ωB97M-V/SMD//B3LYP-D4 run on aqueous reaction SiF₃-N(SiH₃)₂ + F⁻ (Si–N cleavage, SiN_x cluster model), microsolvated by 3 extra waters, 1 mol/L etchant, associative route (remark: this method missed its lab check; ωB97M-V's Si-N barriers are far below those from measured etch rates) finished: Gibbs energy barrier at 25 °C (largest rise from the reactants or any minimum reached first) = 61.0 kJ/mol, log10 of the Eyring rate per bond in s⁻¹ (25 °C, 1 mol/L of etchant) = 2.1
r²SCAN+rVV10 + harmonic transition-state theory on rescaled r²SCAN geometries and vibrations run on VC (space group Fm-3m), Hᵢ migration, without tunneling correction (remark: not checked against measurements; run without spin, though r2SCAN would give the crystal moments; most of the impurity would be trapped at vacancies, so a measured diffusivity would be lower) finished: log10 of the diffusivity in m²/s (100 °C) = -10.4, log10 of the diffusivity in m²/s (400 °C) = -8.6, log10 of the diffusivity in m²/s (800 °C) = -7.7, activation energy of diffusion (Arrhenius slope at 400 °C) = 0.31 eV, log10 of the diffusion prefactor D0 in m²/s (400 °C) = -6.3
HSE06 (relaxed in HSE06) run on interstitial H in amorphous In-Zn oxide (In:Zn = 2:1), mean over sites (remark: a learned potential made the glass; not checked against measurements; only 9 of 32 sites gave a value; in r2SCAN it would probably ionise first at most sites; a larger cell would probably lower r2SCAN's barrier at most sites) finished: lowest single-hop barrier (charge -1, from H on metal to a hydroxyl) = 1.23 eV
ωB97M-V//ωB97X-D3(BJ) run on gaseous Ru(acac)(CO)2⁻, anion of: (acetylacetonato)dicarbonylruthenium finished: ground-state spin multiplicity = 1
PBEsol + non-self-consistent spin-orbit coupling on rescaled r²SCAN geometries run on Ir (space group Fm-3m), freestanding 0.96 nm thick membrane with (100) surface orientation, made, 5-layer slab at 300 K, current in the [011] direction (remark: not checked against measurements) finished: ballistic conductance per width (Fermi level shifted by -0.2 eV) = 19.9 G₀/nm, ballistic conductance per width (Fermi level shifted by -0.1 eV) = 18.6 G₀/nm, ballistic conductance per width (Fermi level shifted by +0.1 eV) = 18.1 G₀/nm, ballistic conductance per width (Fermi level shifted by +0.2 eV) = 17.7 G₀/nm
HSE06 on r²SCAN+rVV10 geometries run on free-standing HfO₂ slab (parent phase: polar orthorhombic Pca21, orientation: (001), cation layers: 6), polar axis along c, 1×2 cell, F⁻ adsorption on the positive face and F-for-O substitution on the negative face, 3 of each per 52 Å² cell (remark: not checked against measurements; includes the effect of the field from its faces' net charge; it may have no barrier to the lower form; only metastable) finished: excess energy per surface area (mean of both faces, relative to the crystal and free HF and H2O at 0 K) = 0.485 J/m², energy relative to the bulk monoclinic (P21/c) phase and free HF and H2O at 0 K = 204.6 meV per cation
B2GP-PLYP-D3(BJ)//ωB97X-D3(BJ) run on the gas-phase dissociative electron attachment e⁻ + CrOBr2 → CrOBr + Br⁻ (remark: not checked against measurements; spin-contaminated) finished: thermochemical threshold energy at 0 K = 0.29 eV
RPBE run on Nb at the coincidence interface of Mo(110) with Ru(0001), one solute atom per 1.05 nm², matched at 15:16 surface cells, rotated by 24.7°, Ru strained by 3% and 0.9% (remark: not checked against measurements; an idealized interface, with no sites tried inside the Ru) finished: segregation energy from a substitutional site in bulk Mo (negative if bound) (most stable site) = -0.11 eV
PBE0-D3(BJ)/SMD//B3LYP-D4 run on the aqueous oxidation of the Si-Sn bond of SiH2(OH)-SnH3 (a cluster model of SiGeSn) by peracetic acid, 3 further explicit waters, etchant at 1 mol/L, multistep oxidation (remark: this method missed its lab check) finished: Gibbs energy of the reactant complex relative to the separated reactants (25 °C) = 13.1 kJ/mol, Gibbs energy of the first transition state relative to the separated reactants (Si-O forms and 2 H transfers, 25 °C) = 56.4 kJ/mol, Gibbs energy of the intermediate relative to the separated reactants (adduct, 25 °C) = 55.6 kJ/mol, Gibbs energy of the second transition state relative to the separated reactants (Sn-O forms, Si-Sn breaks, O-O breaks and H transfer, 25 °C) = 63.5 kJ/mol, Gibbs energy of the product complex relative to the separated reactants (25 °C) = -431.3 kJ/mol
rev-vdW-DF2 on r²SCAN+rVV10 geometries run on non-crystalline SiBCN with 8 atom % H (represented by Si₂₈B₂₄N₅₄C₈H₁₀), reaction B-C + H2O → B-OH + H-C of one molecule with one B-C bond, attack at B with 2 N and 1 C nearest neighbors, breaking a typical 1.6 Å bond to C, which has 4 B neighbors and bond angles of 108°, 118° and 119° with that bond (remark: not checked against measurements; the glass is a bond-switching model; this glass's gap and easiest reactions may be those of defects) finished: energy of the molecule beside the bond before it reacts (relative to the free gas and the empty glass) = -0.47 eV
LAK on r²SCAN geometries run on amorphous In-Ga-Zn-O (In:Ga:Zn = 4:2:3), O atom (bonded to 2 In and 2 Zn; to 2 In and 1 Zn without the defect; 3.38 Å from the defect) at an O vacancy (charge +2; the missing O was bonded to 2 In, 1 Ga and 1 Zn; nearest metals In at 2.0 Å, Zn at 2.3 Å, Ga at 2.3 Å, In at 2.7 Å and In at 3.4 Å) (remark: such values missed their lab check; a learned potential made the glass; the structure isn't a minimum in HSE06) finished: quadrupole coupling C_Q of ¹⁷O = 2.42 MHz
rev-vdW-DF2 run on MoO₂I(a) → MoOI(a) + O(a) on the Mo(321) facet finished: Mo-O distance in the transition state (breaking bond) = 2.46 Å, magnitude of the transition state's imaginary frequency (rigid slab) = 118 cm-1, net Bader charge on the adsorbate in the transition state = -1.94 e, zero-point correction to the forward barrier = -0.02 eV
harmonic transition-state theory on rev-vdW-DF2 run on the reaction CH2CCHC* → CHCCHC* + H* on Al-terminated θ-CuAl2(001) (remark: this method missed its lab check on barriers; the surface itself rearranges) finished: log10 of the forward rate constant in s⁻¹ (200 °C) = 0.5, log10 of the forward rate constant in s⁻¹ (300 °C) = 2.7, log10 of the forward rate constant in s⁻¹ (400 °C) = 4.3, log10 of the backward rate constant in s⁻¹ (300 °C, per site at unit coverages) = 8.8
PBE0-D3(BJ)//ωB97X-D3(BJ) run on gas-phase dissociative ionization e⁻ + MoCl2(NMe2) → MoCl(NMe2)⁺ + Cl + 2 e⁻ (remark: not checked against measurements) finished: thermochemical threshold energy at 0 K = 11.16 eV
scalar-relativistic PBE0 run on isolated neutral Cr–Nb atom pair, state: lowest found, energy reference: free atoms (remark: not checked against measurements) finished: interaction energy (0.25 Å apart) = 10102.4 eV, interaction energy (0.3 Å apart) = 6707.6 eV, interaction energy (0.35 Å apart) = 4462.6 eV, interaction energy (0.4 Å apart) = 3096.4 eV, interaction energy (0.45 Å apart) = 2223.8 eV, interaction energy (0.5 Å apart) = 1629.6 eV
scalar-relativistic PBE0 run on an isolated pair of neutral Sc and Rb atoms, lowest electronic state found, relative to the separate atoms (remark: not checked against measurements) finished: interaction energy (0.25 Å apart) = 8353.1 eV, interaction energy (0.3 Å apart) = 5478.1 eV, interaction energy (0.35 Å apart) = 3813.7 eV, interaction energy (0.4 Å apart) = 2655.5 eV, interaction energy (0.45 Å apart) = 1873.2 eV, interaction energy (0.5 Å apart) = 1364.9 eV
rev-vdW-DF2//r²SCAN+rVV10 run on Si(100)-(2×1), with one H on each dimer atom, etch step (*Si)2(*SiH)SiH + HF(g) → (*Si)(*SiH)SiHF + *SiH (HF breaking the Si-Si back bond), 1.18 nm² cell (remark: not checked against measurements) finished: adsorption energy before reaction (negative if bound) = -0.19 eV, reaction energy (from the separated reactants to the product) = -0.43 eV
r²SCAN ΔSCF on r²SCAN+rVV10 geometries run on α-cristobalite SiO₂(101) slab with single (Q3) silanols at a coverage of 4.9 nm⁻², surface O atom (bonded to Si, and to Mo of the adsorbate; 0.3 Å below the adsorbate-free surface's top heavy atom) beside the adsorbed product of the step O-Mo(NtBu)2(NMe2)* → O-MoH(NtBu)2* + MeN=CH2 (earlier: Mo(NtBu)2(NMe2)2 binds at O-H and loses NMe2 as HNMe2), adsorbed at an areal density of 0.61/nm² (remark: its lab check passed, but had no case like this; the product may have lower forms) finished: core-level O 1s binding energy (from the vacuum level of the adsorbate-free surface, calibrated to one measured line) = 536.54 eV, core-level O 1s binding-energy shift (relative to the substrate's own line) = -1.44 eV, initial-state part of the O 1s shift (relative to the substrate's own line) = -0.47 eV, final-state (screening) part of the O 1s shift (relative to the substrate's own line) = -0.97 eV
RPBE on r²SCAN geometries run on IrAl (space group Pm-3m), Ti substituting for Al at the (110) antiphase boundary, shift vector 1/2[1-11], laterally offset from the ideal fault structure (remark: not checked against measurements) finished: segregation energy (on the site nearest the fault plane, negative if bound) = -0.296 eV
scalar-relativistic r²SCAN run on isolated neutral Fe–In atom pair, Fe → In (at rest), vs. E_lab, classical scattering on the repulsive part of V(r), lowest state found (remark: not checked against measurements) finished: nuclear stopping cross section (at 149 eV) = 287 eV Å², nuclear stopping cross section (at 446 eV) = 529 eV Å², nuclear stopping cross section (at 1486 eV) = 939 eV Å², nuclear stopping cross section (at 4459 eV) = 1510 eV Å²
r²SCAN+rVV10//rev-vdW-DF2 run on decomposition of C₂H₂* into 2 CH* over the Ru/Si-terminated (110) surface of RuSi in the CsCl structure (remark: the same calculation in rev-vdW-DF2 missed its lab check) finished: activation barrier from the adsorbed reactant = 1.28 eV, energy of the transition state relative to the gas-phase reactant = -0.80 eV
r²SCAN run on CaBe₂Ge₂ (space group P4/nmm), crystal structure from r2SCAN finished: ballistic conductance per area (across the (001) plane) = 0.110 ×10¹⁵ S/m², ballistic conductance per area (across the (100) plane) = 0.462 ×10¹⁵ S/m², ballistic conductance per area (across the (110) plane) = 0.411 ×10¹⁵ S/m², ballistic conductance per area (across the (101) plane) = 0.429 ×10¹⁵ S/m², ballistic conductance per area (across the (111) plane) = 0.397 ×10¹⁵ S/m²
transition-state theory on r²SCAN+rVV10 run on bare Ru(0001), reaction [C5H7O2]* + Ru(tmm)(CO)3 → [C5H7O2]Ru(tmm)(CO)2* + CO (Ru(tmm)(CO)3 = tricarbonyl(trimethylenemethane)ruthenium) at a full inhibitor layer of acetylacetone (enol) (bound by Hacac → C5H7O2* + ½ H2; 2.5 per nm²), 1.57 nm² cell, gas at 10 Pa (remark: not checked against measurements; with estimated vibrations) finished: log10 of the prefactor of the reaction from the adsorbed state in s⁻¹ (250 °C) = 12.5, log10 of the rate constant of the reaction from the adsorbed state in s⁻¹ (250 °C) = -2.8
HSE06 on r²SCAN+rVV10 geometries run on polar Pca2₁ phase of Hf₀.₅Zr₀.₅O₂ with 12.5 cat.% Sb and compensating vacancies on 3.12% of O sites, σ = 0, Hf₁₄Zr₁₄Sb₄O₆₂ SQS (one configuration), homogeneous P reversal through Pbcm, O anions traversing the metal planes (remark: not checked against measurements) finished: switching barrier = 199.8 meV per formula unit